Within r²SCAN, a Ga atom (bonded to 4 O; 3.07 Å from the defect) at interstitial H (charge +1; as a hydroxyl; nearest metals Ga at 2.4 Å, Ga at 2.5 Å, In at 2.5 Å, In at 2.6 Å and Ga at 3.1 Å) in amorphous In-Ga oxide (In:Ga = 1:1) (remark: such values missed their lab check; a learned potential made the glass) is found to have a ⁷¹Ga quadrupolar coupling constant C_Q of 24.7 MHz and an EFG asymmetry parameter η of 0.56. Within r²SCAN, a Ga atom (bonded to 4 O at 1.84 to 1.87 Å) in amorphous In-Ga oxide (In:Ga = 1:5) (defect-free, quenched sample 2) (remark: such values missed their lab check; a learned potential made the glass) is found to have a ⁷¹Ga quadrupolar coupling constant C_Q of -6.0 MHz and an EFG asymmetry parameter η of 0.41. A Ga atom (bonded to 4 O; 2.52 Å from the defect) at an O vacancy holding two H (charge 0; as two H on metals; the missing O was bonded to 1 In and 2 Ga; nearest metals Ga at 1.6 Å, In at 2.2 Å, Ga at 2.5 Å, Zn at 2.9 Å and Ga at 3.6 Å) in a-InGaZnO4 (low density, 5.53 g/cc) was studied in HSE06 on r2SCAN geometries (remark: such values missed their lab check; a learned potential made the glass), where its ⁷¹Ga quadrupolar coupling constant C_Q equals 18.7 MHz. A Ga atom (bonded to 5 O; 3.58 Å from the defect) at an O vacancy holding one H (charge +1; as H on metal; the missing O was bonded to 3 Ga; nearest metals Ga at 1.7 Å, Ga at 2.5 Å, Ga at 2.6 Å, Ga at 3.6 Å and Ga at 3.6 Å) in amorphous Ga2O3 was studied in r²SCAN (remark: such values missed their lab check; a learned potential made the glass; includes a lasting rearrangement of the glass), where its ⁷¹Ga quadrupolar coupling constant C_Q equals -17.0 MHz and its EFG asymmetry parameter η equals 0.84. Within HSE06 on r2SCAN geometries, a Ga atom (bonded to 4 O; to 5 O without the defect; 3.77 Å from the defect) at interstitial H (charge +1; as a hydroxyl; nearest metals In at 2.4 Å, In at 2.6 Å, Ga at 2.7 Å, In at 3.1 Å and In at 3.3 Å) in non-crystalline In–Ga–Zn oxide with [In]:[Ga]:[Zn] = 2:2:1 (remark: such values missed their lab check; a learned potential made the glass; includes a lasting rearrangement of the glass) is found to have a ⁷¹Ga quadrupolar coupling constant C_Q of -18.2 MHz. A Ga atom (bonded to 4 O; to 5 O without the defect; 1.79 Å from the defect) at an O vacancy (charge +2; the missing O was bonded to 1 In and 2 Ga; nearest metals Ga at 1.8 Å, Ga at 2.2 Å, In at 2.7 Å, Ga at 3.5 Å and Ga at 3.5 Å) in amorphous In-Ga mixed oxide with a molar In-to-Ga ratio of 1:2 was studied in r²SCAN (remark: such values missed their lab check; a learned potential made the glass; includes a lasting rearrangement of the glass), where its ⁷¹Ga quadrupolar coupling constant C_Q equals 16.9 MHz and its EFG asymmetry parameter η equals 0.59. Within HSE06 on r2SCAN geometries, a Ga atom (with a share of the trapped electrons; neighbours O at 1.80, 1.88 and 1.91 Å; nearest metal In at 2.87 Å; 1.67 Å from the defect) at an O vacancy (charge 0; the missing O was bonded to 2 In, 1 Ga and 1 Zn; nearest metals Ga at 1.7 Å, In at 2.1 Å, In at 2.4 Å, Zn at 2.7 Å and Zn at 2.9 Å) in non-crystalline In–Ga–Zn oxide with [In]:[Ga]:[Zn] = 2:1:3 (remark: such values missed their lab check; a learned potential made the glass; it may ionize in a larger cell) is found to have a ⁷¹Ga quadrupolar coupling constant C_Q of -14.8 MHz and an EFG asymmetry parameter η of 0.34. Within HSE06 on r2SCAN geometries, a Ga atom (bonded to 4 O; 3.35 Å from the defect) at interstitial H (charge +1; as a hydroxyl; nearest metals Zn at 2.5 Å, Zn at 2.5 Å, Zn at 2.7 Å, Zn at 2.9 Å and Zn at 3.2 Å) in amorphous Ga-Zn mixed oxide with a molar Ga-to-Zn ratio of 1:2 (remark: such values missed their lab check; a learned potential made the glass; includes a lasting rearrangement of the glass) is found to have a ⁷¹Ga quadrupolar coupling constant C_Q of -5.5 MHz. Within r²SCAN, a Ga atom (bonded to 4 O at 1.82 to 1.90 Å) (the 2nd highest in coupling of 3 such) in amorphous In-Ga-Zn oxide (In:Ga:Zn = 1:4:1) (defect-free, quenched sample 1) (remark: such values missed their lab check; a learned potential made the glass) is found to have a ⁷¹Ga quadrupolar coupling constant C_Q of -12.6 MHz and an EFG asymmetry parameter η of 0.88. Within r²SCAN, a Ga atom (bonded to 4 O; 2.86 Å from the defect) at an O vacancy (charge +2; the missing O was bonded to 2 In and 1 Ga; nearest metals In at 2.5 Å, In at 2.6 Å, Ga at 2.9 Å, Ga at 3.1 Å and In at 3.5 Å) in amorphous In-Ga mixed oxide with a molar In-to-Ga ratio of 3:1 (remark: such values missed their lab check; a learned potential made the glass) is found to have a ⁷¹Ga quadrupolar coupling constant C_Q of -9.1 MHz and an EFG asymmetry parameter η of 0.80. A Ga atom (bonded to 4 O; 2.36 Å from the defect) at interstitial H (charge +1; as a hydroxyl; nearest metals Ga at 2.4 Å, Zn at 2.6 Å, Zn at 2.7 Å, Zn at 2.8 Å and Ga at 3.2 Å) in non-crystalline In–Ga–Zn oxide with [In]:[Ga]:[Zn] = 1:3:6 was studied in HSE06 on r2SCAN geometries (remark: such values missed their lab check; a learned potential made the glass), where its ⁷¹Ga quadrupolar coupling constant C_Q equals 12.7 MHz. Within HSE06 on r2SCAN geometries, a Ga atom (bonded to 4 O; 3.43 Å from the defect) at an O vacancy (charge +2; the missing O was bonded to 1 In, 1 Ga and 1 Zn; nearest metals Zn at 2.4 Å, In at 2.9 Å, Ga at 3.2 Å, Ga at 3.3 Å and Ga at 3.4 Å) in non-crystalline In–Ga–Zn oxide with [In]:[Ga]:[Zn] = 1:3:2 (remark: such values missed their lab check; a learned potential made the glass) is found to have a ⁷¹Ga quadrupolar coupling constant C_Q of -14.1 MHz. Within r²SCAN, a Ga atom (bonded to 5 O at 1.86 to 2.13 Å) in non-crystalline In–Ga–Zn oxide with [In]:[Ga]:[Zn] = 3:1:1 (defect-free, quenched sample 1) (remark: such values missed their lab check; a learned potential made the glass) is found to have a ⁷¹Ga quadrupolar coupling constant C_Q of 11.7 MHz and an EFG asymmetry parameter η of 0.75. A Ga atom (bonded to 5 O; 3.28 Å from the defect) at an O vacancy (charge 0; the missing O was bonded to 2 Ga and 2 Zn; nearest metals Zn at 1.6 Å, Ga at 1.6 Å, Zn at 2.2 Å, Ga at 2.3 Å and Ga at 3.2 Å) in amorphous Ga-Zn mixed oxide with a molar Ga-to-Zn ratio of 5:1 was studied in LAK on r2SCAN geometries (remark: such values missed their lab check; a learned potential made the glass), where its ⁷¹Ga quadrupolar coupling constant C_Q equals -22.0 MHz. Within LAK on r2SCAN geometries, a Ga atom (bonded to 5 O; 3.80 Å from the defect) at an O vacancy (charge 0; the missing O was bonded to 1 In, 1 Ga and 2 Zn; nearest metals In at 1.4 Å, Zn at 1.8 Å, Zn at 2.6 Å, Ga at 3.0 Å and Ga at 3.6 Å) in non-crystalline In–Ga–Zn oxide with [In]:[Ga]:[Zn] = 3:1:2 (remark: such values missed their lab check; a learned potential made the glass) is found to have a ⁷¹Ga quadrupolar coupling constant C_Q of 13.4 MHz. Within LAK on r2SCAN geometries, a Ga atom (bonded to 5 O; 3.90 Å from the defect) at an O vacancy holding one H (charge +1; as H on metal; the missing O was bonded to 1 In, 1 Ga and 2 Zn; nearest metals In at 1.9 Å, Zn at 2.0 Å, Zn at 2.1 Å, Ga at 2.2 Å and Ga at 3.6 Å) in non-crystalline In–Ga–Zn oxide with [In]:[Ga]:[Zn] = 2:1:1 (remark: such values missed their lab check; a learned potential made the glass) is found to have a ⁷¹Ga quadrupolar coupling constant C_Q of 16.1 MHz.